Calculated properties

compound & space group & functional & remark & formation energy referenced to the P4/nmm phases of SrSbP and SrSbBi [meV/atom] \\
\hline
Sr4Sb4BiP3 & I4mm & DFT (r2SCAN) & doubtful: the cell and its end members may not have kept one structure & 31.45 \\